{"formula": "low-density non-crystalline InGaZnO4 (mass density 4.75 g/cm³)", "case": "O atom (bonded to 1 Ga and 2 Zn; 3.34 Å from the defect) at an O vacancy holding two H (charge +2; as one H on metal and a hydroxyl; the missing O was bonded to 1 In and 3 Zn; nearest metals Zn at 1.9 Å, In at 1.9 Å, Zn at 2.0 Å, Zn at 3.1 Å and Zn at 3.2 Å)", "xc": "HSE06 on r²SCAN geometries", "remark": "such values missed their lab check; a learned potential made the glass", "¹⁷O quadrupolar coupling constant C_Q [MHz]": 4.99}